When an O atom (bonded to 1 In, 1 Ga and 1 Zn; 3.83 Å from the defect) at interstitial H (charge -1; as a hydroxyl; nearest metals Ga at 2.3 Å, Ga at 2.4 Å, Ga at 3.0 Å, Ga at 3.0 Å and Ga at 3.1 Å) in a-InGaZnO4 at a low density of 5.53 g/cm³ is calculated with LAK on r2SCAN geometries (remark: such values missed their lab check; a learned potential made the glass; metals trap two of the electrons, and in HSE06 such forms are almost never as stable as charge +1; includes a lasting rearrangement of the glass), the quadrupole coupling C_Q of ¹⁷O is -4.58 MHz.